DFT results

Formula; Symmetry; System; Method; Remark; Result
SrCuSbOSe₂; P2₁/m, No. 11; Cu vacancy (VCu); HSE; -; "(-1/0) defect level above the top of the valence band 0.06 eV; (-1/0) defect level below the bottom of the conduction band 1.81 eV"
cubic calcium fluoride; -; complex of a F self-interstitial and a H interstitial defect (Fᵢ–Hᵢ); HSE; -; "(0/+1) defect level above the top of the valence band 0.69 eV; (0/+1) defect level below the bottom of the conduction band 8.76 eV; (-2/0) defect level above the top of the valence band 6.95 eV; (-2/0) defect level below the bottom of the conduction band 2.50 eV"
MgZrN2; I41/amd; Mg on Zr's site; r2SCAN with HSE06 band edges; further charges may be stable; "(-1/0) defect level above the top of the valence band 0.00 eV; (-1/0) defect level below the bottom of the conduction band 1.59 eV; (-2/-1) defect level above the top of the valence band 0.01 eV; (-2/-1) defect level below the bottom of the conduction band 1.58 eV"
zinc-blende aluminum arsenide; F4̄3m, No. 216; Ti-for-Al substitution (TiAl); HSE; -; "(0/+1) defect level above the top of the valence band 0.72 eV; (0/+1) defect level below the bottom of the conduction band 1.38 eV; (-1/0) defect level above the top of the valence band 1.75 eV; (-1/0) defect level below the bottom of the conduction band 0.34 eV"
Be₂Ge₂As₃P; C2, No. 5; O-for-As substitution (OAs), 4c (0.25, 0.24, 0.22); HSE; -; "(0/+1) defect level above the top of the valence band 0.02 eV; (0/+1) defect level below the bottom of the conduction band 1.31 eV; (-1/0) defect level above the top of the valence band 0.65 eV; (-1/0) defect level below the bottom of the conduction band 0.68 eV; (-2/-1) defect level above the top of the valence band 1.26 eV; (-2/-1) defect level below the bottom of the conduction band 0.07 eV"
alpha-hafnium tungstate; -; H interstitial defect (Hᵢ); DD-RSH-CAM; -; "(0/+1) defect level above the top of the valence band 4.98 eV; (0/+1) defect level below the bottom of the conduction band 2.51 eV; (-1/0) defect level above the top of the valence band 6.73 eV; (-1/0) defect level below the bottom of the conduction band 0.76 eV"
platinum tetrafluoride (PtF₄); Fdd2, No. 43; Tm-for-Pt substitution (TmPt); r2SCAN with HSE06 band edges; "further charges may be stable; 4f levels left out"; "(-1/0) defect level above the top of the valence band 1.44 eV; (-1/0) defect level below the bottom of the conduction band 1.99 eV"
1T-ZrSe2; P-3m1; N on Se's site; r2SCAN+rVV10 with HSE06 band edges; -; "(-1/0) defect level above the top of the valence band 0.01 eV; (-1/0) defect level below the bottom of the conduction band 0.96 eV"
chalcopyrite copper indium sulfide; I4̄2d, No. 122; Mg-for-Cu substitution (MgCu); r2SCAN with HSE06 band edges; -; "(0/+1) defect level above the top of the valence band 1.18 eV; (0/+1) defect level below the bottom of the conduction band 0.01 eV"
ordered ZnSe₀.₈₇₅S₀.₁₂₅; F4̄3m, No. 216; F-for-Se substitution (FSe), Wyckoff site 24g, x = 0.5, y = 0.25, z = 0.25; HSE; -; "(-1/+1) defect level above the top of the valence band 2.08 eV; (-1/+1) defect level below the bottom of the conduction band 0.39 eV"
Be₂Sn₂As₃P; C2, No. 5; P vacancy (VP); r2SCAN with HSE06 band edges; -; "(0/+1) defect level above the top of the valence band 0.44 eV; (0/+1) defect level below the bottom of the conduction band 0.92 eV; (-1/0) defect level above the top of the valence band 0.82 eV; (-1/0) defect level below the bottom of the conduction band 0.55 eV"
hafnium disulfide (HfS₂); R3̄m, No. 166; Nb-for-Hf substitution (NbHf); r2SCAN+rVV10 with HSE06 band edges; -; "(0/+1) defect level above the top of the valence band 0.95 eV; (0/+1) defect level below the bottom of the conduction band 0.87 eV"